G0W0@ωB97X-D3(BJ)//ωB97X-D3(BJ) gives gaseous InH2Br (name: bromodihydridoindium) (remark: not checked against measurements) a binding energy of occupied level 8 (counted from the highest, with levels of like energy grouped) of 25.4 eV.